First-principles data

## TiCl* decomposition to Ti* and Cl* over the silicon-terminated (021) facet of C49 TiSi2 (indexed with a < c < b)
rev-vdW-DF2 results
remark: the surface itself rearranges
Ti-Cl bond length in the transition state (breaking bond): 2.95 Å
modulus of the imaginary harmonic frequency of the transition structure on a rigid slab: 94 1/cm
q_Bader(ads) at the TS: 0.33 e
ΔZPE‡ (forward): -0.01 eV

## the reaction Ti(N(CH3)2)2Cl2* + Al(N(CH3)2)2* → Al(N(CH3)2)2Cl* + Ti(N(CH3)2)2Cl* on Al-terminated Al3Ti(110)
rev-vdW-DF2 results
Ti-Cl bond length in the transition state (breaking bond): 2.84 Å
d_TS(Cl-Al), forming bond: 2.87 Å
modulus of the imaginary harmonic frequency of the transition structure on a rigid slab: 83 1/cm
ΔZPE‡ (forward): -0.03 eV

## surface reaction Ti(HCl)NCl_ads → TiNCl_ads + HCl_ads at the N/Ti-terminated (100) surface of TiN
rev-vdW-DF2 results
remark: freeing the products takes more than this barrier; a reactant or product has no intact minimum
Ti-Cl bond length in the transition state (breaking bond): 3.49 Å
modulus of the imaginary harmonic frequency of the transition structure on a rigid slab: 39 1/cm
q_Bader(ads) at the TS: -0.57 e
ΔZPE‡ (forward): 0.01 eV

## surface reaction TiCl3* → TiCl2* + Cl* on the Al-terminated γ-TiAl(110) surface
rev-vdW-DF2 results
Ti-Cl bond length in the transition state (breaking bond): 3.30 Å
modulus of the imaginary harmonic frequency of the transition structure on a rigid slab: 69 1/cm
q_Bader(ads) at the TS: -1.33 e
ΔZPE‡ (forward): -0.01 eV